Computed values

formula & symmetry & case & theory & remark & result \\
\hline
baddeleyite-type HfO2 & - & nitrogen–titanium complex (N_i–Ti_Hf), net spin 1 μB at charge +2 and 0 μB at charge +1 & DFT-HSE06 & a lower electronic state was found; the host also self-traps holes; from an extrapolated curve; such barriers missed their lab check, and real ones can be far lower & classical h⁺ capture barrier (CCD curve crossing, q_initial = +1) 0.00 eV \\
4H-SiC & P63mc, no. 186 & hydrogen–magnesium complex (H_i–Mg_Si), on the quasi-cubic site of Si, net spin 2 μB at charge +1 and 1 μB at charge 0, in a metastable form at charge +1 & DFT-r2SCAN & one charge would lose its carrier to a band; such barriers missed their lab check, and real ones can be far lower & classical h⁺ capture barrier (CCD curve crossing, q_initial = 0) 0.05 eV; activation barrier for capture of a hole at charge 0, Marcus model 0.05 eV \\
beta-Ga2O3 & C2/m & Mg on Ga's site next to a vacancy of Ga, on the Ga site with 4 O neighbours at a mean 1.84 Å and the Ga site with 6 O neighbours at a mean 2.00 Å, net spin 2 μB at charge -2 and 1 μB at charge -3, in a metastable form at charge -2 & HISS & the pair isn't bound at some charges; an unsure charge correction; its two charges lie on unlike sites; from an extrapolated curve; such barriers missed their lab check, and real ones can be far lower & classical barrier for electron capture at charge state -2 (configuration-coordinate diagram) 0.25 eV \\
wurtzite ZnO & P63mc & vanadium (V, which isn't a vacancy) on Zn's site, net spin 1 μB at charge +2 and 2 μB at charge +1 & DFT-r2SCAN & such barriers missed their lab check, and real ones can be far lower & classical h⁺ capture barrier (CCD curve crossing, q_initial = +1) 0.00 eV \\
bixbyite In2O3 & Ia-3 & interstitial H next to interstitial O, net spin 1 μB at charge 0 and 0 μB at charge -1 & HISS & one charge is never the lowest (negative U); such barriers missed their lab check, and real ones can be far lower & classical barrier for electron capture at charge state 0 (configuration-coordinate diagram) 0.00 eV; nonradiative electron capture barrier in the Marcus approximation, charge state 0 before capture 0.00 eV \\
ordered Hf0.5Zr0.5O2 & Pc, no. 7 & hydrogen–tungsten complex (H_i–W_Hf), net spin 2 μB at charge +1 and 1 μB at charge 0, in a metastable form at charge +1 & DD-r2SCAN & a lower electronic state was found; one vibration describes it poorly; from an extrapolated curve; such barriers missed their lab check, and real ones can be far lower & classical barrier for electron capture at charge state +1 (configuration-coordinate diagram) 0.00 eV; nonradiative electron capture barrier in the Marcus approximation, charge state +1 before capture 0.03 eV \\
GaN & - & cadmium–calcium complex (Cd_Ga–Ca_Ga), net spin 1 μB at charge +1 and 0 μB at charge 0 & DFT-r2SCAN & the spin is unsure; may be a broken-symmetry spin state; one charge would lose its carrier to a band; depends on the cell's size; such barriers missed their lab check, and real ones can be far lower & classical h⁺ capture barrier (CCD curve crossing, q_initial = 0) 0.15 eV; activation barrier for capture of a hole at charge 0, Marcus model 0.15 eV \\
α-quartz SiO2 & P3221 & F on O's site next to Hf on Si's site, net spin 1 μB at charge 0 and 0 μB at charge -1, in a metastable form at charge -1 & HISS & it has rearranged away from the named sites; one charge is never the lowest (negative U); one vibration describes it poorly; such barriers missed their lab check, and real ones can be far lower & classical barrier for electron capture at charge state 0 (configuration-coordinate diagram) 0.34 eV; nonradiative electron capture barrier in the Marcus approximation, charge state 0 before capture 0.31 eV; activation barrier for capture of a hole at charge -1, Marcus model 1.32 eV \\
rutile TiO2 & - & titanium-site gold (Au_Ti), net spin 1 μB at charge 0 and 0 μB at charge -1, in a metastable form at charge 0 and -1 & DFT-HSE06 & one charge is never the lowest (negative U); depends on the cell's size; the host also self-traps holes; a lower state was found; such barriers missed their lab check, and real ones can be far lower & classical h⁺ capture barrier (CCD curve crossing, q_initial = -1) 0.04 eV; activation barrier for capture of a hole at charge -1, Marcus model 0.03 eV \\
beta-Si3N4 & P63/m, no. 176 & hydrogen–titanium complex (H_i–Ti_Si), net spin 0 μB at charge -1 and 1 μB at charge -2 & DFT-HSE06 & such barriers missed their lab check, and real ones can be far lower & classical barrier for electron capture at charge state -1 (configuration-coordinate diagram) 0.07 eV; nonradiative electron capture barrier in the Marcus approximation, charge state -1 before capture 0.06 eV \\
AlN & - & aluminum-site platinum (Pt_Al), net spin 2 μB at charge -1 and 1 μB at charge -2 & DFT-HSE06 & from an extrapolated curve; such barriers missed their lab check, and real ones can be far lower & classical barrier for electron capture at charge state -1 (configuration-coordinate diagram) 1.27 eV \\
hexagonal La2O3 & - & oxygen-site nitrogen (N_O), net spin 1 μB at charge +2 and 0 μB at charge +1 & DFT-HSE06 & one charge is never the lowest (negative U); the host also self-traps holes; such barriers missed their lab check, and real ones can be far lower & classical h⁺ capture barrier (CCD curve crossing, q_initial = +1) 0.13 eV; activation barrier for capture of a hole at charge +1, Marcus model 0.13 eV \\
GaAs & - & molybdenum in an interstitial position (Mo_i), net spin 1 μB at charge +1 and 0 μB at charge 0 & HISS & such barriers missed their lab check, and real ones can be far lower & classical barrier for electron capture at charge state +1 (configuration-coordinate diagram) 0.49 eV; nonradiative electron capture barrier in the Marcus approximation, charge state +1 before capture 0.26 eV; activation barrier for capture of a hole at charge 0, Marcus model 1.20 eV \\
hafnon (HfSiO4) & - & hafnium-site copper (Cu_Hf), net spin 3 μB at charge 0 and 2 μB at charge -1 & HISS & the same atoms are lower as another defect; the spin is unsure; a lower electronic state was found; the carrier moves to other atoms on the way, and a lower barrier may exist; such barriers missed their lab check, and real ones can be far lower & classical h⁺ capture barrier (CCD curve crossing, q_initial = -1) 0.04 eV; activation barrier for capture of a hole at charge -1, Marcus model 0.00 eV \\